Simulation summary

transition-state theory on r2SCAN+rVV10 run on TiN(111), with a full layer of O in the places of the next N, and H on one O in three, carrying the product of O-H* + CoCp2 → O-Co(C5H5)* + CpH, reaction Co(C5H5)* + H2 → CoH* + CpH, 0.93 nm² cell, gas at 10 Pa (remark: not checked against measurements; the precursor's own reaction is doubtful; the reference surface isn't in its lowest form) finished: Arrhenius parameter Ea for the rate constant from the adsorbed state at 250 °C = 0.68 eV, log₁₀ of the Arrhenius prefactor for the surface reaction starting from the adsorbed state, in s⁻¹, at 250 °C = 9.7, log10 of the first-order rate constant for reaction of the adsorbed species, in s⁻¹, at 250 °C = 3.1, log kb (base 10, backward reaction, s⁻¹) at 250 °C = 11.6, Arrhenius activation energy for desorption of the gaseous product at 250 °C = 1.15 eV, log10 of the pre-exponential factor for product desorption in s⁻¹ at 250 °C = 18.2
transition-state theory on optB88-vdW//r2SCAN+rVV10 run on clean W(110), reaction HfCpCl3 → Hf(C5H5)Cl2* + Cl* (HfCpCl3 = trichloro(cyclopentadienyl)hafnium) at a full inhibitor layer of butanethiol (bound by BuSH → C4H9S* + ½ H2; 6.1 per nm²), 1.48 nm² cell, gas at 10 Pa (remark: not checked against measurements; from a constrained structure, not a true saddle; its electronic state is in doubt; with estimated vibrations) finished: log10 of the first-order rate constant for reaction of the adsorbed species, in s⁻¹, at 250 °C = -40.0
transition-state theory on HSE06-D3(BJ)//r2SCAN+rVV10 run on Si(100)-(2×1), with one H on each dimer atom, reaction Si-H* + Ru(acac)2(CO)2 → Si-Ru(acac)(CO)2* + Hacac (Ru(acac)2(CO)2 = bis(acetylacetonato)dicarbonylruthenium), 2.36 nm² cell, gas at 10 Pa (remark: r2SCAN+rVV10 missed its lab check on sticking probabilities; the saddle may be that of another motion) finished: Arrhenius parameter Ea for the rate constant from the adsorbed state at 250 °C = 1.52 eV, log10 of the first-order rate constant for reaction of the adsorbed species, in s⁻¹, at 250 °C = -1.8, log kb (base 10, backward reaction, s⁻¹) at 250 °C = -2.5, log10 of the reaction probability at 250 °C = -14.6
HSE06-D3(BJ)//r2SCAN+rVV10 run on amorphous HfO₂ surface with an OH density of 6.7 nm⁻², tetraisopropoxohafnium adsorbed on a full inhibitor layer of aniline (bound by aniline + OH* → C6H6N* + H2O; 4.2 per nm²), less one molecule per cell,, 1.19 nm² cell (remark: not checked against measurements; crowded by its periodic images; one patch of a glass that a learned potential made) finished: E_ads of the molecule (negative = bound) = -1.15 eV
r2SCAN+rVV10 run on hydroxylated monoclinic ZrO2(-111), with 4.5 bridging OH per nm², carrying the product of Mo(PhEt)2 → Mo(PhEt)* + PhEt, H2 adsorbed, 1.33 nm² cell (remark: the precursor's own reaction is doubtful) finished: Δμz of the cell on adsorption, with z along the outward normal and positive meaning positive end outward = -0.03 e Å, shift in the adsorption energy due to zero-point vibrations = 0.10 eV, adsorption entropy ΔS_ads at 250 °C and 1 bar, harmonic approximation = -94 J/(mol K)
r2SCAN+rVV10 run on distorted cubic TaN(100), bare, MoCl5 adsorbed on a full inhibitor layer of pyridine (bound by pyridine → C5H4N* + ½ H2; 5.2 per nm²), 1.54 nm² cell (remark: not checked against measurements; the adsorbed precursor is ionized, so this holds only at about one per cell; the ideal slab's distortion is peculiar to this cell; the reference layer relaxed to a lower form) finished: E_ads of the molecule (negative = bound) = -2.57 eV
optB88-vdW//r2SCAN+rVV10 run on clean Pt(111), reaction Ru(tmm)(CO)3 → Ru(tmm)(CO)2* + CO* (Ru(tmm)(CO)3 = tricarbonyl(trimethylenemethane)ruthenium) at a full inhibitor layer of butylphosphonic acid (bound by BuPO3H2 → PC4H10O3* + ½ H2; 4.8 per nm²), less one molecule per cell,, 1.67 nm² cell (remark: not checked against measurements; the reference layer relaxed to a lower form; the top may be a constrained point on the way into the layer) finished: TS energy relative to separated reactants = 1.38 eV, shift of the transition-state energy by the inhibitor, inhibited less uninhibited surface, each at its best site = 4.41 eV
transition-state theory on r2SCAN+rVV10 run on methylated a-SiO₂ (SiOCH model) with 2.8 Si-CH₃ and 1.4 OH per nm², tris(dimethylamino)silane adsorbed on a full inhibitor layer of (dimethylamino)trimethylsilane (bound by SiMe3(NMe2) + H* → SiC3H9* + C2H7N; 0.7 per nm²), 1.45 nm² cell (remark: not checked against measurements; one patch of a glass that a learned potential made; the slab may have a lower form; with estimated vibrations) finished: Arrhenius activation energy Ea,des for desorption of the intact molecule, T = 250 °C = 0.62 eV, lg(A/s⁻¹) for desorption of the undissociated molecule, T = 250 °C = 18.3, 150 °C rate constant for desorption as the intact molecule, as log10(k/s⁻¹) = 10.9, 250 °C rate constant for desorption as the intact molecule, as log10(k/s⁻¹) = 12.3
r2SCAN+rVV10 run on clean Ru(0001), reaction HfCl4 → HfCl3* + Cl* at a full inhibitor layer of 1-octanethiol (bound by OctSH → C8H17S* + ½ H2; 5.7 per nm²), less one molecule per cell,, 1.57 nm² cell (remark: not checked against measurements; the reference layer relaxed to a lower form) finished: reaction energy from the separated reactants to the adsorbed products = -1.34 eV
ωB97M-V//r2SCAN+rVV10 run on amorphous Al2O3 with 7.2 F per nm², reaction Hf(OtBu)4 → Hf(OtBu)3* + OtBu* (Hf(OtBu)4 = tetrakis(tert-butoxo)hafnium), 2.22 nm² cell (remark: r2SCAN+rVV10 missed its lab check on barriers; a higher saddle may lie on the way; an unconfirmed saddle; includes a rearrangement of the surface; one patch of a glass that a learned potential made; the slab has a lower form) finished: ΔE‡ (from the adsorbed state) = 0.23 eV
transition-state theory on rev-vdW-DF2//r2SCAN+rVV10 run on a-Si₃N₄ slab terminated by NH₂ (4.3 nm⁻²) and NH (4.3 nm⁻²), reaction N-H* + Ru(EtCp)(dmpd) → N-Ru(dmpd)* + EtCpH (Ru(EtCp)(dmpd) = (2,4-dimethylpentadienyl)(ethylcyclopentadienyl)ruthenium) at a full inhibitor layer of acetic acid (bound by AcOH + NH2* → C2H3O2* + NH3; 4.3 per nm²), 1.16 nm² cell, gas at 10 Pa (remark: not checked against measurements; a spectator ligand has slipped on or left its metal; its edge-sharing tetrahedra may be unusually reactive; one patch of a glass that a learned potential made; the slab has a lower form; with estimated vibrations) finished: log₁₀ of the net reaction rate per surface site (s⁻¹) at 150 °C, side reactions ignored = -34.7, log₁₀ of the net reaction rate per surface site (s⁻¹) at 250 °C, side reactions ignored = -28.4, log₁₀ of the net reaction rate per surface site (s⁻¹) at 350 °C, side reactions ignored = -24.2
optB88-vdW//r2SCAN+rVV10 run on clean Cu(111), reaction C6H9* + H2 → BuCCH + H* at a full inhibitor layer of 1-hexyne (bound by BuCCH → C6H9* + ½ H2; 6.1 per nm²), 1.48 nm² cell (remark: r2SCAN+rVV10 missed its lab check on layers' densities and losses; a higher saddle may lie on the way; a lower path may exist) finished: TS energy relative to separated reactants = 1.41 eV, largest Ea from a path minimum = 1.17 eV